Calculations on a (100) slab of Mn2ZrWO8 (space group Cmmm, orthorhombic) (9.7 Å film) with r2SCAN+rVV10 (remark: not the ground state) yield a surface energy σ of 1.61 J/m2. With HSE06, we obtain for a neutral Ag vacancy (V_Ag) (site 1 of 2) in SrAg2SnS3Se (space group P1, triclinic) (32-atom cell, from the pure elements) (remark: doubtful: it includes the strain energy of another functional's geometry) an energy of formation of 0.69 eV. With DD-PBE0, we obtain for Ga substituting for Al in MgAlNO (space group Pca21) (25% Ga) a calculated maximum bandgap in the neighbourhood of the Fermi energy of 5.145 eV and a calculated electronic gap between occupied and empty levels of 5.145 eV. With LDA, we obtain for a substitutional Mo impurity at the Y site (Mo_Y) (12-fold site) in YSi3 (space group I4/mmm, tetragonal) (1 in 8) a near-Fermi-level density of states (DOS, window half-width ≈ 0.4 eV) of 0.438 states/eV per atom. Calculations on a (010) slab of V3Mo3Al (space group P-1, triclinic) (11.3 Å film) with PBEsol yield a surface energy σ of 2.82 J/m2. Calculations on LaPd2Hg2 (space group Fmmm, orthorhombic) with r2SCAN yield a calculated bandgap of 0.00 eV. With PBEsol, we obtain for Cd5OS4 (space group I-4m2) a bulk modulus of 68 GPa. With LDA, we obtain for U2SbAsSe2 (space group P2_1/m, monoclinic) a calculated bandgap of 0.00 eV. With rMS-RPBEl, we obtain for Cs2Rb2Na8As3P (space group Fmm2) (remark: doubtful: it includes the strain energy of another functional's geometry) an E_mix (ref. CsRbNa4As2 and CsRbNa4P2, both Pmm2) of 0.101 meV atom⁻¹. With PBEsol, we obtain for a neutral Si vacancy (V_Si) in LaNi4Si (space group Cmmm, orthorhombic) (36-atom cell, from the pure elements) an energy of formation of 3.34 eV. Calculations on a (11-20) slab of TaMo3C2N2 (space group P-6m2, hexagonal) (7.2 Å film) with TM (remark: doubtful: it includes the strain energy of another functional's geometry) yield a surface energy σ of 3.39 J/m2. With HSE06, we obtain for Mg7Sc7P2Se12 (space group P1) (far pair) (remark: doubtful: it includes the strain energy of another functional's geometry) an energy of the pair relative to the two isolated defects of 0.054 eV. With PBEsol, we obtain for Ta2NbN3 (space group Amm2, orthorhombic) an E_f of -1.37 eV per atom. With LDA, we obtain for a substitutional Se impurity at the S site (Se_S) (6-fold site) in Sc6ZrS8 (space group Fm-3m, cubic) (1 in 32) a near-Fermi-level density of states (DOS, window half-width ≈ 0.4 eV) of 0.523 states/eV per atom. With r2SCAN, we obtain for a substitutional Al impurity at the Mg site (Al_Mg) in MgO2 (space group Pa-3, cubic) (1 in 16) a net spin magnetic moment per cell of 1 Bohr magnetons and a maximum local spin moment of 0.071 Bohr magnetons. Calculations on a substitutional Nb impurity at the Zr site (Nb_Zr) (14-fold site) in Zr6RuBi2 (space group P31m, trigonal) (1 in 18) with r2SCAN yield a lattice constant a of 7.960 angstrom, a lattice parameter c of 3.670 angstrom, a ⟨dNN⟩ (dopant site, 2-fold coordination) of 2.568 angstrom and a per-atom volume change ΔV/V0 of -0.840 %. With r2SCAN+D3(BJ)-ATM, we obtain for a sheet of PtV2Te6 (space group C2/m) (1 layer) a near-Fermi-level density of states (DOS, window half-width ≈ 0.2 eV) of 0.451 states/eV per atom, a spin polarisation near the Fermi level of 49.20 % and a maximum local spin moment of 1.731 Bohr magnetons. With r2SCAN+D3(BJ)-ATM, we obtain for La8Sb3As2S3 (space group C2/m, monoclinic) a near-Fermi-level density of states (DOS, window half-width ≈ 0.4 eV) of 0.367 states/eV per atom and an E_mix (ref. La8As5S3 and La8Sb5S3, both R-3m) of 31.58 meV atom⁻¹. Calculations on a (110)-oriented film of Ca4Al2N (about 8 Å thick (on the ordered crystal's own axes), with Ba for the outermost Ca) with HSE06 yield a near-Fermi-level density of states (DOS, window half-width ≈ 0.2 eV) of 0.320 states/eV per atom. With HSE06, we obtain for a (110) slab of Ag4Zn5Al (space group P4/mmm, tetragonal) (3.9 Å film) (remark: doubtful) a near-Fermi-level density of states (DOS, window half-width ≈ 0.2 eV) of 0.256 states/eV per atom. Calculations on a neutral As antisite on the Nb site (As_Nb) in Nb4CoAs (space group P4/mcc, tetragonal) (24-atom cell) with HSE06 yield a near-Fermi-level density of states (DOS, window half-width ≈ 0.4 eV) of 0.522 states/eV per atom. With HISS, we obtain for a 2D form of Ag2RuBr6 (space group R-3, rhombohedral) (2 layers) a maximum local spin moment of 1.796 Bohr magnetons. With rVV10, we obtain for Ag2BrCl3 (space group Pm) a near-Fermi-level density of states (DOS, window half-width ≈ 0.2 eV) of 0.759 states/eV per atom, a Voigt–Reuss–Hill shear modulus of 8.12 GPa, an isotropic Young's modulus in the Voigt–Reuss–Hill (VRH) scheme of 22.03 GPa and a Voigt-Reuss-Hill Poisson ratio ν_VRH of 0.356. With optB88-vdW, we obtain for the (001) surface of WPt2Ni2 (space group C2/m) (8.6 Å film) a workfunction of 4.88 eV. With optB88-vdW, we obtain for Y2IrRh (space group P4/mmm, tetragonal) a near-Fermi-level density of states (DOS, window half-width ≈ 0.4 eV) of 0.445 states/eV per atom. Calculations on CuZnGaS3 (space group Cm, monoclinic) with PET-OMat-S (machine-learned potential) yield a Voigt–Reuss–Hill shear modulus of 34.41 GPa, an isotropic Young's modulus in the Voigt–Reuss–Hill (VRH) scheme of 89.02 GPa, a highest phonon frequency at q = 0 for the cell used in the calculation of 359.8 cm-1, a Voigt-Reuss-Hill Poisson ratio ν_VRH of 0.294, a polycrystalline longitudinal sound velocity of 5.306 km s⁻¹ and a vt (polycrystal) of 2.868 km s⁻¹. Calculations on a substitutional N impurity at the C site (N_C) in Mn2FeGaC (space group P2/m, monoclinic) (1 in 6) with r2SCAN yield a near-Fermi-level density of states (DOS, window half-width ≈ 0.4 eV) of 0.463 states/eV per atom, a spin polarisation near the Fermi level of -29.80 %, a net spin magnetic moment per cell of 51.4 Bohr magnetons and a maximum local spin moment of 3.188 Bohr magnetons. With HISS+SOC, we obtain for K4ZnSb2 (space group R-3m, rhombohedral) a calculated Eg^dir of 1.501 eV. Calculations on a neutral Ti antisite on the Mo site (Ti_Mo) (site 3 of 3) in TiMo3S6Se2 (space group Pm, monoclinic) (24-atom cell, from the pure elements) with TM (remark: doubtful: it includes the strain energy of another functional's geometry) yield an energy of formation of -0.31 eV. With PBEsol, we obtain for a (010)-oriented film of TaMoSi (about 12 Å thick ({100} on the underlying tetragonal axes), with Nb for the outermost Ta) a near-Fermi-level density of states (DOS, window half-width ≈ 0.2 eV) of 0.846 states/eV per atom. With r2SCAN, we obtain for a neutral Ba vacancy (V_Ba) (site 1 of 3) in Ba3Mn2CoO9 (space group R3m, rhombohedral) (30-atom cell) a net spin magnetic moment per cell of 3.999 Bohr magnetons and a maximum local spin moment of 2.556 Bohr magnetons. With r2SCAN, we obtain for a (100) slab of BiSb3Te6 (space group Imm2, orthorhombic) (6.5 Å film) a workfunction of 4.63 eV.